lithium dysprosium tetraphosphate (LiDyP4O12) (C2/c); DFT-r2SCAN; distance between the nearest phosphorus and oxygen atoms: 1.49 Å; distance between the nearest lithium and oxygen atoms: 1.96 Å; distance between the nearest dysprosium and oxygen atoms: 2.28 Å
C7H5N5 (P21/m); DFT-HSE06; theoretical direct band gap: 4.48 eV; theoretical electronic band gap Eg with SOC included: 4.33 eV
C12H18FeO6Sn (P-1); r²SCAN+rVV10; theoretical E_gap: 2.85 eV
CeBrCl3 (C2/m); r²SCAN+rVV10; formation energy per atom: -2.16 eV atom⁻¹
Y2IrSn2 (C2/m); DFT-r2SCAN; N_4d(EF) of Y in states/(eV·Y atom): 0.54; N_5d(EF) of Ir in states/(eV·Ir atom): 0.35; N_5s(EF) of Sn in states/(eV·Sn atom): 0.020; N_5p(EF) of Sn in states/(eV·Sn atom): 0.25
Cu3(TeO3)Cl3 (P-1); DFT-r2SCAN; magnetic moment per atom: 0.00 μB/atom
SrDyAl3O7 (Cmm2); DFT-r2SCAN; energy separation ΔE to the next valence band: 0.03 eV
Bi2CoGaO6 (Cm); r²SCAN+U; distance between the nearest cobalt and oxygen atoms: 1.74 Å; distance between the nearest gallium and oxygen atoms: 1.82 Å; distance between the nearest bismuth and oxygen atoms: 2.21 Å